{"compound": "amorphous InGaZnO4 quenched at 3 K/ps", "system": "O atom (bonded to 2 Ga and 1 Zn at 1.83 to 1.97 Å), quenched structure 8, no defects", "method": "r2SCAN", "remark": "such values missed their lab check; a learned potential made the glass", "¹⁷O NMR quadrupolar coupling parameter C_Q [MHz]": 4.47, "asymmetry parameter of the nuclear quadrupole interaction": 0.47}